Simulation summary

A 2D form of WMoTe4 (Pmma, orthorhombic) (2 layers) was studied in vdW-DF2, where its IP equals 5.02 eV.

Within TPSS, the (100) surface of BAl2As2Sb (Imm2) (7.8 Å film) is found to have an IP of 5.27 eV.